First-principles data

crystal  space group  system  theory  remark  result
the reaction TiF4* + AlH2* → AlH2F* + TiF3* on Al-terminated γ-TiAl(110)  -  -  rev-vdW-DF2  -  length of the breaking Ti-F bond in the transition state 2.72 angstrom; forming F-Al bond distance at the TS 2.14 angstrom; abs(ν_imag) at the TS, rigid slab 173 cm^-1; net adsorbate charge at the transition state from Bader analysis -2.57 e; zero-point vibrational energy correction to the forward reaction barrier -0.02 eV
a single Mn adatom on Si(111), with one H on each top Si atom  -  -  transition-state theory on PBEsol with r2SCAN+rVV10's prefactor  the same calculation in r2SCAN+rVV10 missed its lab check on barriers; the adatom is metastable, as it's lower once it enters or rearranges the surface  per-path rate constant for hopping in the lowest-barrier direction at 25 °C 5.8e+06 s⁻¹; per-path rate constant for hopping in the lowest-barrier direction at 100 °C 8.8e+07 s⁻¹; per-path rate constant for hopping in the lowest-barrier direction at 250 °C 2e+09 s⁻¹; per-path rate constant for hopping in the lowest-barrier direction at 400 °C 1.1e+10 s⁻¹
N₂OSi₂  No. 36  point defect F_N  HSE06  -  max. stable charge state q 2 e; lower end of the stable charge-state range -2 e
InGaZnO₄ (space group R3m) doped with 3.1×10²¹ cm⁻³ Nb on 25% of the In sites  -  crystal with Ga and Zn in separate layers, periodic array of neutral dopants, at the undoped r2SCAN lattice, site symmetry 3m, no spin-orbit coupling  TASK on r2SCAN geometries  not checked against measurements; another form is close in energy, and other methods may prefer it; dopant states pin the Fermi level, so the carrier count is an estimate  mean energy of the minority-spin Nb d level in the conduction band (above the valence band edge) 6.06 eV; bottom of the minority-spin Nb d level in the conduction band (above the valence band edge) 5.37 eV; top of the minority-spin Nb d level in the conduction band (above the valence band edge) 7.36 eV; electron filling of the minority-spin niobium d level within the conduction band 0.0 %; share on Nb of the minority-spin Nb d level in the conduction band 56 %